- CaMnO2 (P21/m): HSE06 hybrid DFT sizes of the largest moments within atomic spheres (Mn) 4.28 μB
- monoclinic Cs₂Ti₆O₁₃ (C2/m, monoclinic): r2SCAN meta-GGA mean Bader basin volume (Cs) 31.1 Å³, mean Bader basin volume (Ti) 7.1 Å³, mean Bader basin volume (O) 13.6 Å³
- tetragonal Ce₂N₂Te (I4/mmm, tetragonal): r2SCAN meta-GGA field gradient Vzz (N) 0.54 ×10²¹ V/m², field gradient's asymmetry (N) 0.00, quadrupole coupling size (N) 0.268 MHz, highest NQR line (N) 0.201 MHz, field gradient Vzz (Te) -0.96 ×10²¹ V/m², field gradient's asymmetry (Te) 0.00
- MgAg4Zn3 (Pmm2): r2SCAN meta-GGA nearest neighbours (Zn–Zn) 2.60 Å, nearest neighbours (Ag–Zn) 2.66 Å, nearest neighbours (Mg–Zn) 2.70 Å, nearest neighbours (Mg–Ag) 2.77 Å
- trigonal LiScVCl₆ (P3̄1c, trigonal): r2SCAN+U hole mass (in the ab plane) 18 m_e, hole mass (along c) 12 m_e
- rhombohedral RbAl(SeO₃)(SeO₄) (R3̄m, rhombohedral): r2SCAN meta-GGA mean electron mass 0.66 electron masses
- monoclinic RbAu(IO₃)₄ (C2, monoclinic): r2SCAN meta-GGA mean Bader charge (Rb) 0.90 e, mean Bader charge (Au) 1.27 e, mean Bader charge (I) 2.68 e, mean Bader charge (O) -1.07 e
- monoclinic Na₃Np₂TiS₆ (C2/m, monoclinic): r2SCAN shifted to the HSE06 gap refractive index at 589 nm (at 28° from b) 0.80, refractive index at 589 nm (at 28° from a) 2.09, refractive index at 589 nm (perpendicular to the ab plane) 2.27
- orthorhombic Mg₃Au₄Al₄ (Immm, orthorhombic): r2SCAN meta-GGA states at the Fermi level 0.30 per eV per atom
- hexagonal ScVC₂ (P6₃/mmc, hexagonal): r2SCAN meta-GGA mean interband ε2 from 800 to 2500 nm 23
- triclinic CaPdVO₅ (P1̄, triclinic): r2SCAN shifted to the HSE06 gap calculated onset above band gap 0.00 eV, onset of direct absorption at 10 per μm 1.09 eV, direct absorption at 589 nm 7.9 per μm, efficiency of an ideal solar cell 0.5 μm thick by direct absorption 32.2 %
- La2CuInSe5 (Pnma): r2SCAN+SOC valence spin splitting 0.00 meV, valence spin splitting coefficient α 0.00 eV Å, conduction spin splitting 0.00 meV, conduction spin splitting coefficient α 0.00 eV Å